First-principles data

According to HSE, Zr substituting for Ti (5-fold site) in HfTi2GeO8 (space group Cm) (1 in 6) has an a of 12.35 Å, a b-axis lattice constant of 3.785 Å, a lattice parameter c of 6.640 Å, a mean dopant–neighbour distance over the 5 closest atoms of 2.050 Å and a relative variation of the volume per atom of 1.833 %. According to r²SCAN, Si on the Ga site in InGaS2 (space group I4/mcm, tetragonal) (1 in 8) has an a of 7.994 Å, a lattice parameter c of 5.930 Å, a mean dopant–neighbour distance over the 4 closest atoms of 2.144 Å and a relative variation of the volume per atom of 3.031 %. At the HSE level, CaTl2Br4 (space group C2/m) shows an a of 14.59 Å, a b-axis lattice constant of 4.310 Å, a lattice parameter c of 9.257 Å, a D_calc of 4.983 g/cc, an avg. NN distance r_NN of 3.006 Å and a lattice parameter β (conventional cell) of 118.4 degrees. At the r²SCAN level, Au on the Rh site (next to 12 Nb and 2 Rh) in Nb13Rh3 (space group Amm2, orthorhombic) (1 in 6) shows an a of 6.570 Å, a b-axis lattice constant of 9.226 Å, a lattice parameter c of 9.117 Å, a mean dopant–neighbour distance over the 14 closest atoms of 3.032 Å and a relative variation of the volume per atom of 0.626 %. At the r²SCAN level, Mg on the Li site (site 3 of 3) in Li2NbO3 (space group C2/m, monoclinic) (1 in 12) shows an a of 5.212 Å, a b-axis lattice constant of 8.817 Å, a lattice parameter c of 5.212 Å, a mean dopant–neighbour distance over the 6 closest atoms of 2.099 Å and a relative variation of the volume per atom of -0.056 %. According to r²SCAN, vanadium on the Ti site in TiCu2 (space group Fd-3m, cubic) (1 in 8) has an a of 6.848 Å, a mean dopant–neighbour distance over the 16 closest atoms of 2.859 Å and a relative variation of the volume per atom of -0.821 %. According to r²SCAN, Ti2VMo5N4 (space group Pmm2, orthorhombic) has an a of 4.192 Å, a b-axis lattice constant of 4.236 Å and a lattice parameter c of 7.955 Å. At the r²SCAN level, Se substituting for S (site 2 of 4) in HgZn2S2Te (space group P3m1) (25% Se) shows an a of 4.102 Å, a lattice parameter c of 20.59 Å, a mean dopant–neighbour distance over the 4 closest atoms of 2.585 Å and a relative variation of the volume per atom of 2.312 %. According to r²SCAN, Hf on the Zr site in Zr2Ta2WC5 (space group C2/m, monoclinic) (1 in 6) has an a of 5.545 Å, a b-axis lattice constant of 3.201 Å, a lattice parameter c of 13.17 Å, a mean dopant–neighbour distance over the 6 closest atoms of 2.298 Å and a relative variation of the volume per atom of -0.276 %. At the r²SCAN level, Si on the Ge site (3-fold site) in Co2Hf3Ge4 (space group C2/m, monoclinic) (1 in 16) (remark: doubtful: the cells may be in different spin or electronic states, so their differences needn't come from the stated change) shows an a of 9.929 Å, a b-axis lattice constant of 4.014 Å, a lattice parameter c of 7.624 Å, a mean dopant–neighbour distance over the 3 closest atoms of 2.259 Å and a relative variation of the volume per atom of 0.029 %. According to r²SCAN, vanadium on the Nb site (12-fold site) in Nb5As4 (space group I4/m, tetragonal) (1 in 15) has an a of 9.844 Å, a lattice parameter c of 3.471 Å, a mean dopant–neighbour distance over the 12 closest atoms of 2.833 Å and a relative variation of the volume per atom of -0.964 %. At the r²SCAN level, Ge on the Si site in Pt2ZnSi2 (space group C2/m, monoclinic) (25% Ge) shows an a of 5.535 Å, a b-axis lattice constant of 6.875 Å, a lattice parameter c of 4.523 Å, a mean dopant–neighbour distance over the 7 closest atoms of 2.593 Å and a relative variation of the volume per atom of 1.974 %. At the r²SCAN level, Pd6SnTe2 (space group I4mm) shows an a of 4.056 Å, a lattice parameter c of 20.78 Å, a D_calc of 9.837 g/cc, an avg. NN distance r_NN of 2.704 Å and a minimum interatomic distance of 2.618 Å. Experimentally, Pd6SnTe2 (kojonenite, I4/mmm) has a density of 10.07 g/cm³ (calculated from X-ray cell). At the r²SCAN level, PtCu (space group Pmc2_1, orthorhombic) shows an a of 3.782 Å, a b-axis lattice constant of 8.037 Å, a lattice parameter c of 5.339 Å, a D_calc of 15.88 g/cc, an avg. NN distance r_NN of 2.596 Å and a minimum interatomic distance of 2.548 Å. As measured, PtCu (rhombohedral mineral, R-3m) has a density of 15.63 g/cm³ (calculated from X-ray cell). At the HSE level, CdSnGe2O7 (space group Imma, orthorhombic) shows an a of 6.653 Å, a b-axis lattice constant of 7.021 Å and a lattice parameter c of 9.896 Å. At the r²SCAN level, VPt2Pd6 (space group Fmmm, orthorhombic) shows an a of 3.867 Å, a b-axis lattice constant of 11.68 Å, a lattice parameter c of 11.72 Å, a D_calc of 13.55 g/cc, an avg. NN distance r_NN of 2.693 Å and a minimum interatomic distance of 2.670 Å.